Simulation summary

* m-HfO₂, vacancy–S complex (VHf–SO), minimum-energy configuration at every charge state: DD-r2SCAN (remark: not checked against measurements) V_rel (q = -4, EF = VBM) 10.9 Å^3, relaxation volume of the defect with charge -4, electron chemical potential at the CBM 5.9 Å^3, slope of defect formation energy vs. (001) biaxial tensile strain, charge state -4, Fermi level at VBM -319 meV/%, ∂E_form/∂ε for [100] uniaxial loading with free lateral relaxation, tensile strain positive, charge -4, Fermi energy at the VBM -190 meV/%
* one Sr atom on free-standing monolayer 1T-HfSe2 with one Se vacancy in the upper face: RPBE on r2SCAN+rVV10 geometries (remark: the same calculation in r2SCAN+rVV10 missed its lab check; may not be converged) ETS − E_free atom for penetration through the sheet 0.63 eV, energy at the through-sheet saddle point with respect to an adatom on the defect-free sheet 3.31 eV
* reaction Ir(acac)(CO)2* + O* → Ir(CO)2* + CH3C(O)2CHC(CH3)O* on Ir(100), acac: acetylacetonate: harmonic transition-state theory on r2SCAN+rVV10//rev-vdW-DF2 (remark: the same calculation in rev-vdW-DF2 missed its lab check on barriers; only an estimate, as no saddle converged) log10 of the forward rate constant in site⁻¹ s⁻¹ at 200 °C and unit coverages 3.9, log10 of the forward rate constant in site⁻¹ s⁻¹ at 300 °C and unit coverages 5.7, log10 of the forward rate constant in site⁻¹ s⁻¹ at 400 °C and unit coverages 6.9, log10 of the reverse rate constant in s⁻¹ at 300 °C, per site at unit coverages 4.0
* reaction Mo(C6H6)2* → Mo(cyclo[CCHCHCHCHCH])(C6H6)* + H* on Si-terminated tetragonal MoSi2(112) precovered with 1.2 C6H6 per nm², simulation cell of 1.65 nm² in the surface plane: harmonic transition-state theory on r2SCAN+rVV10//rev-vdW-DF2 (remark: the same calculation in rev-vdW-DF2 missed its lab check on clean surfaces' barriers; may be too fast, as any rise to the separated fragments isn't counted) common logarithm of the reaction probability per surface collision from the gas phase at 300 °C, layer blocking not included -5.1
* dried amorphous SiO2, with strained, exposed Si and 1.4 free OH per nm², F atom (in ClF; bonded to Cl) of reacted ClF3 (split into ClFO (with O from the slab, with no bond to the surface) and 2 × F (on Si)), coverage 0.69 per nm²: r2SCAN ΔSCF on r2SCAN+rVV10 geometries (remark: not checked against measurements; one small patch, and a learned potential made the glass; the surface is metastable, as it has a lower form; other products may be lower) initial-state effect on the fluorine 1s binding-energy shift with respect to F bound to Cl in gas-phase ClF₃, an average over 3 such atoms 0.53 eV
* gaseous SbMe2(NiPr2), name: (diisopropylamido)dimethylantimony: ωB97M-V//ωB97X-D3(BJ) (remark: the ion is at best metastable) Sb 5p contribution to the orbital occupied by the extra electron at the optimized anion geometry 60 %, N 2p contribution to the orbital occupied by the extra electron at the optimized anion geometry 15 %, C 2p contribution to the orbital occupied by the extra electron at the optimized anion geometry 9 %, H 1s contribution to the orbital occupied by the extra electron at the optimized anion geometry 5 %, rms radius of the added electron's orbital at the anion equilibrium geometry 2.3 Å
* tetragonal BaTiO₃ (P4mm), K interstitial (Kᵢ): HSE06 hybrid DFT (remark: the perfect host is probably unstable at 0 K) closest potassium–oxygen distance, charge state +1 2.24 Å
* monoclinic Ga₂O₃, O–O complex (Oᵢ–Oᵢ), charge 0, at a 3-fold site of O, C1 but nearly Cs symmetry, local vibrational mode: the 2nd highest of 2, mainly a stretch of O-O: r2SCAN meta-GGA (remark: its lab check passed, but had no case like this) Δω_harm (¹⁶O → ¹⁸O at both defect O atoms) -23.3 cm⁻¹, harmonic mode shift Δν upon ¹⁸O labeling of one ¹⁶O site 1.47 Å away from the defect O -30.0 cm⁻¹
* intermediate of the gas-phase ligand exchange Co(EtCp)2 + AlH3 → CoH(EtCp) + AlH2(EtCp), doublet intermediate bearing both the old and the new bond: PW6B95-D3(BJ)//ωB97X-D3(BJ) (remark: not checked against measurements) relative enthalpy at 298 K (vs. separated reactants) -60.6 kJ mol⁻¹
* Ga₃AlP₄ (P4̄3m), substitutional S on the P site (SP), alloy with ordered site occupancies: DD-RSH-CAM (remark: a further charge may be stable; this method missed its lab check) highest stable charge state 1 e, lowest stable net charge 0.00 e
* wurtzite ZnO (P6₃mc), substitutional Te on the O site (TeO), spin magnetic moments of 0 and 1 μB in charge states +6 and +5, respectively: DD-r2SCAN (remark: the same atoms are lower as another defect; it has rearranged away from the named sites; one charge is never the lowest (negative U); an unsure charge correction) (6+/5+) level relative to the valence band maximum 1.55 eV, (6+/5+) level's depth below the conduction band minimum 1.80 eV
* gas-phase proton-transfer reaction WO(OH)Cl₃ + H₂O → WO(OH)₂Cl₂ + HCl: ωB97X-D3(BJ) W-O bond length in the first product (bond formed by the reaction) 1.87 Å, Mayer bond order of the new W-O bond in the first product 1.20, charge on W in the first product from Hirshfeld population analysis 0.79 e, r(H–Cl) for the bond formed in the second product 1.28 Å, H-Cl Mayer BO (bond formed, product 2) 0.99
* amorphous oxide with a metal composition of In:Ga:Zn = 2:3:1, Ga atom (with a share of the trapped electrons; neighbours O at 1.85, 1.95 and 2.01 Å; nearest metal In at 2.55 Å; 2.34 Å from the defect) at an O vacancy holding one H (charge -1; as H on metal; the missing O was bonded to 2 In, 1 Ga and 1 Zn; nearest metals In at 1.7 Å, Zn at 2.2 Å, Ga at 2.3 Å, In at 3.1 Å and Ga at 3.4 Å): r2SCAN ΔSCF (remark: not checked against measurements; a learned potential made the glass; it may ionize in a larger cell; metals trap two of the electrons, and in HSE06 such forms are almost never as stable as charge +1; without the cell's charged background, about 0.2 eV higher per unit of positive charge) Ga 2p chemical shift in binding energy, referenced to the average of all Ga sites in the defect-free film -0.87 eV
* Si (Fd3̄m), Ga interstitial at the perfect screw (0°) dislocation, Burgers vector 1/2⟨110⟩, line along ⟨110⟩, core structure: glide set, reconstructed with a double period, one defect per 15.4 Å of line: HSE06 on r2SCAN geometries (remark: the same calculation in r2SCAN missed its lab check) segregation energy from the bulk (charge state +1) to the dislocation core (charge state 0), Fermi level at mid-gap, sign chosen so that positive means attraction 1.46 eV, defect–dislocation binding energy for q = +1, positive for attraction 1.37 eV
* zinc-blende GaAs (F-43m), interstitial Co, charge +1, 2 unpaired electrons, no free-carrier scattering, 1e20 defects/cm³: HSE06 (partly with r2SCAN force constants) + T-matrix and Boltzmann transport (remark: the same calculation in r2SCAN missed its lab check on dopants that give free carriers; the defect's scattering is probably a little low; leaves out scattering by the defect's spin or reorientation) κ_lat(200 K) 52.5 W/(m K), κ_lat(400 K) 27.1 W/(m K), κ_lat(600 K) 18.0 W/(m K)
* Al₂O₃/Al₀.₂₅Ga₀.₇₅N(0001), Ga atom (bonded to 1 F at 1.83 Å and 3 N at 1.92 to 1.93 Å; bonded to the added F; 1.1 Å into the Al0.25Ga0.75N from the interface at the Ga face (0001) of Al0.25Ga0.75N) at a Ga dangling bond (backed by three N) with added F (charge 0; 0.2 Å into the Al0.25Ga0.75N from the interface at the Ga face (0001) of Al0.25Ga0.75N) in a stack: PBEsol ΔSCF on HSE06 geometries (remark: atoms' shifts narrowly missed their lab check; one small model of the interface; the glass has partly ordered) Ga 2p core-level shift relative to the same atom in the defect-free structure 0.65 eV, initial-state Ga 2p binding energy shift relative to the same atom in the defect-free structure 0.34 eV, final-state relaxation contribution to the Ga 2p BE shift vs. the same atom with no defect 0.31 eV
* amorphous In-Zn oxide (In:Zn = 1:3), O atom (bonded to 4 Zn; 3.23 Å from the defect) at an O vacancy (charge 0; the missing O was bonded to 1 In and 3 Zn; nearest metals In at 1.7 Å, Zn at 1.8 Å, Zn at 2.1 Å, Zn at 2.5 Å and In at 3.3 Å): HSE06 on r2SCAN geometries (remark: such values missed their lab check; a learned potential made the glass; it may ionize in a larger cell) ¹⁷O quadrupolar coupling constant C_Q 2.38 MHz
* reaction of HF with WO₂(OH)–OWO₂OH (model compound for WO₃) that cleaves the W–O linkage in aqueous solution, 4 additional explicit H₂O, etchant at 1 mol L⁻¹, path starting with binding of the new group at the metal center: PBE0-D3(BJ)/SMD//B3LYP-D4 (remark: this method missed its lab check; includes the metal's uptake of water; the metal may hold too few waters; forms with a further bridge, which can be much lower, were left out) relative Gibbs energy of the pre-reactive complex (25 °C, separated reactants as zero) -19.8 kJ mol⁻¹, relative Gibbs free energy of TS1 (W-F bond forming and 2 H transfers, 25 °C, separated reactants set to zero) -1.9 kJ mol⁻¹, free energy at 25 °C of the intermediate with the bond unbroken and a new non-aqua ligand on the metal centre, relative to the isolated reactants -48.2 kJ mol⁻¹, ΔG_TS2 relative to the free reactants (W-O breaking, T = 25 °C) 2.3 kJ mol⁻¹, relative Gibbs energy of the post-reaction complex (25 °C, separated reactants as zero) -22.1 kJ mol⁻¹
* clean surface of Al₂O₃ in the amorphous phase, O atom (bonded to H and C, and to Al of the surface) of intact adsorbed acetylacetone (enol), areal coverage of 0.90 per square nanometer: HSE06 ΔSCF on r2SCAN+rVV10 geometries (remark: one small patch, and a learned potential made the glass; at best metastable, as a reacted form is lower) O 1s binding energy (referenced to the vacuum level of the adsorbate-free surface, calibrated to one measured line) 539.32 eV, O 1s CLS relative to the substrate component 2.49 eV
* N₂H₄* dissociation to 2 NH₂* on Rh(211) pre-covered with 5.6 Cl atoms/nm², simulation cell of 1.07 nm² in the surface plane: RPBE//rev-vdW-DF2 forward activation barrier from the adsorbed reactant 0.89 eV, Ea of the reverse step, with the products adsorbed apart as the reference 1.38 eV, transition-state energy relative to that on the clean surface, both referenced to the gas phase 0.56 eV
* pristine rutile GeO₂(110) after substitution of 2 F for each of 1.9 O/nm², reaction O(surface) + F2(g) → 2 F(surface) + 1/2 O2(g), lateral cell area of 1.07 nm²: rev-vdW-DF2//r2SCAN+rVV10 (remark: not checked against measurements; sensitive to the slab's thickness) cumulative average reaction energy up to this coverage, starting from zero -4.34 eV
* first intermediate in the aqueous cleavage of the Si-O bond of SiF3-OSiH3 (a cluster model of SiO2) by acetic acid, 3 further explicit waters, etchant at 1 mol/L, associative path; at this point: adduct: ωB97M-V/SMD//B3LYP-D4 Wiberg bond order (WBO) of the silicon–oxygen bond to the leaving group 0.71, partial charge on the central Si from IAO population analysis 2.03 e, partial charge on the leaving oxygen from intrinsic atomic orbital analysis -1.03 e
* non-crystalline In-Ga oxide of metal composition In:Ga = 1:2, O atom (bonded to 2 In and 2 Ga; 3.52 Å from the defect) at an O vacancy holding one H (charge -1; as H on metal; the missing O was bonded to 1 In and 2 Ga; nearest metals Ga at 1.7 Å, Ga at 1.9 Å, In at 2.2 Å, In at 3.2 Å and Ga at 3.5 Å): HSE06 on r2SCAN geometries (remark: such values missed their lab check; a learned potential made the glass; the structure isn't a minimum in HSE06; metals trap two of the electrons, and in HSE06 such forms are almost never as stable as charge +1; the sign means little, as η is near 1) ¹⁷O quadrupolar coupling constant C_Q -3.01 MHz
* gaseous HfHCl, name: chlorohydridohafnium: G0W0@ωB97X-D3(BJ)//ωB97X-D3(BJ) (remark: not checked against measurements; spin-contaminated) ionization energy of occupied level 1, counted from the highest, degenerate levels grouped 7.4 eV, ionization energy of occupied level 2, counted from the highest, degenerate levels grouped 10.9 eV, ionization energy of occupied level 3, counted from the highest, degenerate levels grouped 12.2 eV, ionization energy of occupied level 4, counted from the highest, degenerate levels grouped 13.3 eV, ionization energy of occupied level 5, counted from the highest, degenerate levels grouped 24.5 eV